Nb4N3 [I4/mmm], Os on Nb's site, the lowest of the inequivalent sites by RPBE on r2SCAN geometries (remark: not checked against measurements) → solution energy of Os relative to bulk Os and bulk Nb 2.89 eV
hafnium zirconate [#7], Ta–Y defect pair (Ta_Hf–Y_Zr), polar orthorhombic phase, Hf and Zr in alternate (001) planes, charge +1, spin 1/2, about C1 symmetry, nucleus: Y with 8 O at 2.19 to 3.02 Å, part of the defect, 2.38 Å from the atom with the most spin by HSE (remark: a lower, rearranged state exists) → spin-up minus spin-down electron count in the atom's Voronoi cell -0.002 electrons, d contribution to the site's PAW-sphere spin magnetisation -0.003 electrons